Simulation summary

Q: What does LAK on r2SCAN geometries give for a Zn atom (bonded to 5 O; to 4 O without the defect; 3.77 Å from the defect) at an O vacancy (charge 0; the missing O was bonded to 2 Ga and 1 Zn; nearest metals Zn at 1.4 Å, Ga at 1.6 Å, Ga at 2.6 Å, Ga at 3.2 Å and Zn at 3.5 Å) in melt-quenched amorphous InGaZnO₄ (quench rate 3 K/ps) (remark: such values missed their lab check; a learned potential made the glass)?
A: The nuclear quadrupole coupling constant C_Q of ⁶⁷Zn is -23.6 MHz.